monoclinic RbAlS2 [C2/c, monoclinic]
functional: r²SCAN+rVV10
E_f: -1.51 eV atom⁻¹

rhombohedral Li4MgN2 [R3m, rhombohedral]
functional: r2SCAN meta-GGA
E_f: -0.57 eV atom⁻¹

TlAlSiTe4 [I222]
functional: HSEsol
E_f: -0.36 eV atom⁻¹

monoclinic Fe5V3O12 [C2, monoclinic]
functional: r²SCAN+U
E_f: -1.98 eV atom⁻¹

LaGa3 [P63/mmc]
functional: DFT (PBE)
E_f: -0.60 eV atom⁻¹

Cu2MgSnS4 [I-42m]
functional: r²SCAN+rVV10
E_f: -0.73 eV atom⁻¹

cubic Zr2IrCu [Fm-3m, cubic]
functional: r2SCAN meta-GGA
E_f: -0.55 eV atom⁻¹

EuMnO2 [P4/mmm]
functional: r2SCAN meta-GGA
E_f: -2.53 eV atom⁻¹

tetragonal KBr2 [I4/mmm, tetragonal]
functional: r²SCAN+rVV10
E_f: -1.32 eV atom⁻¹

tetragonal Li2Mn3Zn2As4 [I-42m, tetragonal]
functional: r²SCAN+rVV10
E_f: -0.49 eV atom⁻¹

orthorhombic Rb2Mn3S4 [Fmmm, orthorhombic]
functional: r2SCAN meta-GGA
E_f: -1.01 eV atom⁻¹

orthorhombic Ba2AgBSe4 [Fddd, orthorhombic]
functional: r²SCAN+rVV10
E_f: -1.22 eV atom⁻¹